an O vacancy near the interface of amorphous HfO2 on amorphous Al2O3, 5.0 Å into the amorphous Al2O3 from interface 1, at a site bonded to 3 Al / r²SCAN (remark: one site in one model; shallow levels aren't counted; includes a wider rearrangement of the stack; a lower state of another sort isn't counted; a lower structure may be missing) / stable charge state at the a-HfO2 VBM: 2 e / charge state of lowest formation energy at the conduction band minimum of amorphous HfO2: 0.00 e
H interstitial near the amorphous HfO2/amorphous SiO2 interface, z = 1.8 Å into a-HfO2 (z = 0 at interface 1), nearest bonded atoms 1 O at q = +1 and 2 Hf at q = -1 / r²SCAN (remark: one site in one model; shallow levels aren't counted; its depth differs with its charge) / stable charge state at the a-HfO2 VBM: 1 e / charge state of lowest formation energy at the conduction band minimum of amorphous HfO2: -1 e